DFT results

[r2SCAN+rVV10] C6H6CuIN2O (P2_1/c): hole mass (along b) = 0.46 m_e
[r2SCAN+rVV10] K4Ac3US8 (potassium actinium uranium sulfide) (R-3m): hole mass (in the ab plane) = 2.7 m_e